First-principles data

## clean W(110) vs. a-Si3N4, σ(NH2) = 4.3 nm⁻², σ(NH) = 4.3 nm⁻², initial uptake of HfCl4 after the inhibitor butanoic acid (100 Pa; a full layer wherever it stays), precursor gas at 10 Pa
transition-state theory on rev-vdW-DF2//r2SCAN+rVV10 (no better than guessing on published processes) results
remark: this method missed its lab check on sticking probabilities; first steps on ideal surfaces, not a film's selectivity; one patch of a glass that a learned potential made; the limits are for a further step that takes 1 s or no time; the slab has a lower form; this approach missed its lab check on selectivity; uptake on Si3N4 is rough; uptake on W(110) is rough
lower bound on log10(r_uptake on W(110) / r_uptake on Si3N4) at 150 °C: 0.4
lower bound on log10(r_uptake on W(110) / r_uptake on Si3N4) at 250 °C: -2.0
lower bound on log10(r_uptake on W(110) / r_uptake on Si3N4) at 350 °C: -3.6
upper bound on log10 of the uptake-rate ratio, W(110) to Si3N4, at 150 °C: 10.6
upper bound on log10 of the uptake-rate ratio, W(110) to Si3N4, at 250 °C: 8.9
upper bound on log10 of the uptake-rate ratio, W(110) to Si3N4, at 350 °C: 7.7